DFT results

Crystal & Space group & Theory & Result \\
\hline
CsAsOF4 & P21/c & the Bethe-Salpeter equation (on r²SCAN's bands) & BSE binding energy of the lowest singlet exciton 2.743 eV; E(S1) − E(T1) 300.3 meV; f_osc (first bright exciton, optimal polarization) 0.3 per nm³; total oscillator strength density of the lowest-lying bright exciton 0.19 per nm³; energy of the first non-dark singlet exciton relative to the lowest singlet 407 meV; splitting between the lowest singlet and the lowest bright exciton 724 meV \\
Ca3WO6 & P21/c & the Bethe-Salpeter equation (on r²SCAN's bands) & BSE binding energy of the lowest singlet exciton 1.508 eV; E(S1) − E(T1) 410.4 meV; energy of the first non-dark singlet exciton relative to the lowest singlet 416 meV; splitting between the lowest singlet and the lowest bright exciton 420 meV \\
BaSr2Sn3O9 & C2 & the Bethe-Salpeter equation (on r²SCAN's bands) & BSE binding energy of the lowest singlet exciton 0.244 eV \\
wolframite InTaO4 & P2/c & the Bethe-Salpeter equation (on r²SCAN's bands) & BSE binding energy of the lowest singlet exciton 0.743 eV; E(S1) − E(T1) 114.3 meV; f_osc (first bright exciton, optimal polarization) 0.4 per nm³; total oscillator strength density of the lowest-lying bright exciton 0.14 per nm³; energy of the first non-dark singlet exciton relative to the lowest singlet 105 meV; splitting between the lowest singlet and the lowest bright exciton 105 meV \\